HfZrO4 (Pc, #7), substitutional S on the O site (S_O), at an O site coordinated by 1 Hf and 2 Zr (mean distance 2.11 Å), magnetic moment 0 μB in charge state 0 and 1 μB in charge state -1, metastable configuration in charge state 0 by HSE06 + one-dimensional multiphonon theory (remark: from an extrapolated curve; near or past the s-wave limit, so it only shows fast capture; such values missed their lab check badly, and real capture can be far faster) → electron capture cross section by direct multiphonon emission at 300 K for the defect in charge state 0 2.6e-14 cm², electron capture cross section by direct multiphonon emission at 150 K for the defect in charge state 0 3.6e-14 cm², electron capture cross section by direct multiphonon emission at 450 K for the defect in charge state 0 2.3e-14 cm², direct multiphonon electron capture coefficient at 300 K for the defect in charge state 0 2.3e-07 cm³/s, apparent activation energy for thermally activated electron capture, from σn(T) near 300 K, capture at charge 0 -0.01 eV
3C-SiC (F-43m, #216), substitutional Sc on the Si site (Sc_Si), N↑ − N↓ equivalent to 1 μB at q = 0 and 0 μB at q = -1 by HISS + one-dimensional multiphonon theory with HSE06 coupling (remark: from an extrapolated curve; near or past the s-wave limit, so it only shows fast capture; such values missed their lab check badly, and real capture can be far faster) → hole capture cross-section σp at 300 K via direct multiphonon emission, defect charge q = -1 before capture 6.2e-14 cm²
beta-Si3N4, C–Ti complex (C_Si–Ti_Si), N↑ − N↓ equivalent to 0 μB at q = 0 and 1 μB at q = -1, higher-lying local minimum at q = -1 by DD-r2SCAN + one-dimensional multiphonon theory with HSE06 coupling (remark: such values missed their lab check badly, and real capture can be far faster) → electron capture cross section by direct multiphonon emission at 300 K for the defect in charge state 0 4.8e-23 cm²
monoclinic HfO2, Nb–H complex (Nb_Hf–H_i), N↑ − N↓ equivalent to 0 μB at q = 0 and 1 μB at q = -1 by HSE06 + one-dimensional multiphonon theory (remark: such values missed their lab check badly, and real capture can be far faster) → electron capture cross section by direct multiphonon emission at 300 K for the defect in charge state 0 1.6e-15 cm², electron capture cross section by direct multiphonon emission at 150 K for the defect in charge state 0 1.6e-15 cm², electron capture cross section by direct multiphonon emission at 450 K for the defect in charge state 0 1.8e-15 cm², direct multiphonon electron capture coefficient at 300 K for the defect in charge state 0 1.5e-08 cm³/s, apparent activation energy for thermally activated electron capture, from σn(T) near 300 K, capture at charge 0 0.01 eV
m-ZrO2, substitutional N on the O site (N_O), O site, CN = 3 (Zr), d_avg = 2.09 Å, M = 0 μB (q = +3), 1 μB (q = +2), metastable at q = +2 by r2SCAN + one-dimensional multiphonon theory with HSE06 coupling (remark: one charge is never the lowest (negative U); the spin is unsure; a lower electronic state was found; one vibration describes it poorly; from an extrapolated curve; near or past the s-wave limit, so it only shows fast capture; such values missed their lab check badly, and real capture can be far faster) → electron capture cross section by direct multiphonon emission at 300 K for the defect in charge state +3 4.1e-13 cm²
α-quartz SiO2 (P3221, #154), C–H complex (C_Si–H_i), N↑ − N↓ equivalent to 0 μB at q = +1 and 1 μB at q = 0, higher-lying local minimum at q = 0 by HISS + one-dimensional multiphonon theory with HSE06 coupling (remark: one charge is never the lowest (negative U); one vibration describes it poorly; depends on where the coupling is taken; such values missed their lab check badly, and real capture can be far faster) → hole capture cross-section σp at 300 K via direct multiphonon emission, defect charge q = 0 before capture 4.9e-24 cm²
InGaZnO4 (P2/m, #10), Al–vacancy complex (Al_Ga–V_O), cation-ordered structure, O site coordinated by 1 Ga + 3 In, average distance 2.15 Å, total magnetic moment 1 μB for q = +1 and 0 μB for q = 0, metastable configuration for q = 0 by HSE06 + one-dimensional multiphonon theory (remark: one charge is never the lowest (negative U); the pair isn't bound at some charges; such values missed their lab check badly, and real capture can be far faster) → electron capture cross section by direct multiphonon emission at 300 K for the defect in charge state +1 3.3e-14 cm², electron capture cross section by direct multiphonon emission at 150 K for the defect in charge state +1 5e-15 cm², direct multiphonon electron capture coefficient at 300 K for the defect in charge state +1 7.7e-07 cm³/s, apparent activation energy for thermally activated electron capture, from σn(T) near 300 K, capture at charge +1 0.06 eV
beta-Ga2O3 (C2/m, #12), Ti–vacancy complex (Ti_Ga–V_O), with the Ga site 6-coordinated by O (⟨d⟩ = 2.00 Å) and the O site 3-coordinated by Ga (⟨d⟩ = 1.87 Å), net spin moment 1 μ_B at q = +2, 0 μ_B at q = +1, q = +2 metastable by HISS + one-dimensional multiphonon theory with HSE06 coupling (remark: one charge is never the lowest (negative U); the pair isn't bound at some charges; other routes probably dominate; such values missed their lab check badly, and real capture can be far faster) → electron capture cross section by direct multiphonon emission at 300 K for the defect in charge state +2 5.9e-17 cm²
alpha-Al2O3 (R-3c), Ga on Al's site next to interstitial H, net spin 1 μB at charge 0 and 0 μB at charge -1 by r2SCAN + one-dimensional multiphonon theory with HSE06 coupling (remark: one charge is never the lowest (negative U); such values missed their lab check badly, and real capture can be far faster) → electron capture cross section by direct multiphonon emission at 300 K for the defect in charge state 0 1.7e-15 cm²